Computed values

Formula, Symmetry, System, Theory, Remark, Electron affinity [eV], experiment
α-quartz GeO2(0001) slab, "P3_221, #154", 9.5 Å thick film, r2SCAN meta-GGA, -, 4.42, -
In2Al3As5(11-20) slab, "R3m, #160", 8.3 Å thick film, DFT (PBEsol), -, 4.13, -
ε-MoO3, -, "isolated sheet, 2 ML", rev-vdW-DF2, -, 6.99, MoO3 (Pnma): electron affinity = 6.4 eV
Ga4AlSb5(11-20) slab, "R3m, #160", 8.7 Å thick film, DFT (PBE), -, 3.77, -
SnBiSbTe4, "R3m, #160", "isolated sheet, number of layers: 1", DFT-LDA, doubtful, 3.92, -
MgCdS2(11-20) slab, "R-3m, #166", 15.2 Å thick film, HSE06@PBE, -, 3.95, -
Pb3Se2Te(010) slab, "P2_1/m, #11", 8.8 Å thick film, HSE06 hybrid DFT, -, 3.63, -
CuInTe2(110) slab, "I-42d, #122", 6.5 Å thick film, DFT (PBE), -, 4.51, -